1. In₃Al₄AsBi₆ (R3m), -0.8% uniaxial strain along [0001]: DFT (PBEsol) energy relative to the unstrained cell 0.402 meV/atom, uniaxial stress, positive in tension -0.487 GPa
2. CdHg₃S₄ (R3m), +2.4% uniaxial strain along [1-100]: PET-OMAD-S+D3(BJ) (machine-learned potential) energy relative to the unstrained cell 1.786 meV/atom, uniaxial stress, positive in tension 0.996 GPa